DFT results

Crystal  Space group  Functional  Energy of mixing from Zn2GeO4 and Zn2SnO4 in the Imma structure [meV/atom]
Zn8Sn3GeO16  Cm, no. 8  hybrid DFT (HSE06)  0.602